| Compound | Space group | System | expt. | Method | Remark | Result |
|---|---|---|---|---|---|---|
| NaMoTl2F6 | Fm-3m | In substituting for Tl, 1 in 6 | - | r2SCAN | - | a 8.601 Å; ⟨d_NN⟩ (dopant site, 12-fold coordination) 3.042 Å; volumetric strain based on volume per atom -0.019 % |
| cubic WSnO4 | - | Sn-site Ga, 1 in every 4 substituted | - | r2SCAN | - | a 7.313 Å; ⟨d_NN⟩ (dopant site, 3-fold coordination) 1.927 Å; volumetric strain based on volume per atom -1.433 % |
| Zn2SiO4-II | - | Zn-site Mg, 1 in every 8 substituted | - | HSE06 | - | a 7.037 Å; cell length c 6.488 Å; ⟨d_NN⟩ (dopant site, 4-fold coordination) 1.966 Å; volumetric strain based on volume per atom -0.200 % |
| W2RuAl5 | P4/mmm | - | - | r2SCAN | - | a 3.797 Å; cell length c 8.199 Å |
| Al2GeSe | I-42d | Se-site I, 1 in every 10 substituted | - | r2SCAN | - | a 5.736 Å; cell length c 11.68 Å; ⟨d_NN⟩ (dopant site, 4-fold coordination) 2.884 Å; volumetric strain based on volume per atom 1.572 % |
| cubic InN | - | In-site Sb, 1 in every 16 substituted | - | r2SCAN | - | a 5.014 Å; ⟨d_NN⟩ (dopant site, 4-fold coordination) 2.093 Å; volumetric strain based on volume per atom 0.854 % |
| c-Zr3N4 | - | Zr-site In, 1 in every 12 substituted | - | r2SCAN | - | a 6.790 Å; ⟨d_NN⟩ (dopant site, 8-fold coordination) 2.419 Å; volumetric strain based on volume per atom 0.613 % |
| MgAl2Se4 | I-42m | Se-site As, 1 in every 20 substituted | - | PBEsol | - | a 5.415 Å; cell length c 11.81 Å; ⟨d_NN⟩ (dopant site, 3-fold coordination) 2.489 Å; volumetric strain based on volume per atom 0.099 % |
| BaTiBi3 | P63/mmc | - | - | r2SCAN | - | a 7.596 Å; cell length c 6.406 Å; density 8.426 g/cm3; average nearest-neighbor distance 3.036 Å; minimum interatomic distance 2.847 Å |
| Cd3HgS2Se2 | R3m | - | - | r2SCAN | - | a 4.256 Å; cell length c 41.67 Å |
| Sr2PdAl | R3m | - | - | r2SCAN | - | a 4.384 Å; cell length c 24.92 Å; density 3.707 g/cm3; average nearest-neighbor distance 2.934 Å; minimum interatomic distance 2.531 Å |
| Pd5Sn7 | I4mm | - | - | r2SCAN | - | a 8.727 Å; cell length c 6.648 Å |
| ZnIn2S4 | P6_3mc | - | a = 3.85, c = 24.68 Å (polytype IIb, 300 K); ZnIn2S4 (layered hexagonal): density 4.38 g/cm³ | r2SCAN+D3(BJ) | - | a 3.873 Å; cell length c 24.44 Å; density 4.428 g/cm3; average nearest-neighbor distance 2.436 Å; average spacing between adjacent layers 12.22 Å |
| Ag2CuAl | C2/m | - | - | r2SCAN | doubtful: the k-mesh, or the interpolation on it, may be too coarse | a 5.560 Å; b-axis length 5.584 Å; cell length c 3.907 Å |
| tellurobismuthite (Bi2Te3) | - | Bi-site Mn, 1 in every 14 substituted | - | r2SCAN+D3(BJ) | - | a 4.365 Å; cell length c 31.27 Å; ⟨d_NN⟩ (dopant site, 6-fold coordination) 2.906 Å; volumetric strain based on volume per atom -2.371 % |
| SrScP | P4/nmm | P-site S, 1 in every 8 substituted | - | r2SCAN | - | a 4.172 Å; cell length c 9.814 Å; ⟨d_NN⟩ (dopant site, 4-fold coordination) 2.672 Å; volumetric strain based on volume per atom -0.323 % |
| SrLaAs2O8 | I-4 | As-site Si (site 1 of 2), 1 in every 4 substituted | - | r2SCAN | - | a 5.197 Å; cell length c 11.97 Å; ⟨d_NN⟩ (dopant site, 4-fold coordination) 1.634 Å; volumetric strain based on volume per atom -0.913 % |
| NbRu2Ni | P4/mmm | Nb-site Ti, 1 in every 8 substituted | - | r2SCAN | - | a 3.829 Å; cell length c 3.718 Å; ⟨d_NN⟩ (dopant site, 12-fold coordination) 2.665 Å; volumetric strain based on volume per atom -0.492 % |
| CaGeP2O8 | C2/c | Ge-site Bi, 1 in every 4 substituted | - | HSE06 | - | a 16.15 Å; b-axis length 5.159 Å; cell length c 7.942 Å; ⟨d_NN⟩ (dopant site, 6-fold coordination) 2.178 Å; volumetric strain based on volume per atom 4.567 % |
| Ba2Zn | I4/mmm | - | - | r2SCAN | - | a 4.146 Å; cell length c 15.24 Å |
| MgW2O6 | Pmn2_1 | O-site S (site 1 of 4), 1 in every 24 substituted | - | r2SCAN | - | a 7.687 Å; b-axis length 5.345 Å; cell length c 5.196 Å; ⟨d_NN⟩ (dopant site, 3-fold coordination) 2.317 Å; volumetric strain based on volume per atom 3.388 % |
| TiCu2Al | Fm-3m | Cu-site Cr, 1 in every 16 substituted | - | r2SCAN | - | a 5.981 Å; ⟨d_NN⟩ (dopant site, 8-fold coordination) 2.567 Å; volumetric strain based on volume per atom 0.051 % |
| Ta4ZnC2P | P-6m2 | - | - | r2SCAN | - | a 3.214 Å; cell length c 12.44 Å |
| In2Al4As5Sb | P3m1 | - | - | r2SCAN | - | a 8.322 Å; cell length c 20.59 Å |